Computed values

Task: estimate the PBE result for CsCl-type NiAl.
Answer: N(E) within ~0.2 eV of EF 0.423 states/eV per atom and ⟨vF⟩ 6.949 10⁵ m/s

Q: What does r2SCAN+rVV10 give for Ru in Fm-3m?
A: The N(E) within ~0.2 eV of EF is 1.026 states/eV per atom, the ⟨vF⟩ is 7.134 10⁵ m/s, the shear modulus (VRH average) is 205.0 GPa, the E_VRH is 512.9 GPa, the elastic stiffness constant C11 is 521.4 GPa and the elastic stiffness constant C12 is 254.1 GPa.
In the lab, Ru (P63/mmc) shows a shear modulus of 172 GPa and a Young's modulus of 411.88 GPa.

Task: estimate the RPBE result for gamma-MoC (pressure: 12 GPa).
Answer: N(E) within ~0.2 eV of EF 0.212 states/eV per atom and ⟨vF⟩ 5.648 10⁵ m/s

Q: What does AM05 give for CsCl-type TiRu?
A: The N(E) within ~0.2 eV of EF is 0.261 states/eV per atom and the ⟨vF⟩ is 6.900 10⁵ m/s.

Q: What does revTPSS give for ordered Hf₀.₅Zr₀.₅N in P4/mmm?
A: The N(E) within ~0.2 eV of EF is 0.311 states/eV per atom and the ⟨vF⟩ is 10.05 10⁵ m/s.

Task: estimate the MS2 result for TiMoSi₄ in Amm2.
Answer: N(E) within ~0.2 eV of EF 0.506 states/eV per atom

Q: What does revPBE give for NbTiO₄ in Cmmm?
A: The N(E) within ~0.2 eV of EF is 0.586 states/eV per atom.

Task: estimate the TPSS result for ordered Ta₀.₈Nb₀.₂C in I4/mmm (pressure: 4 GPa).
Answer: N(E) within ~0.2 eV of EF 0.317 states/eV per atom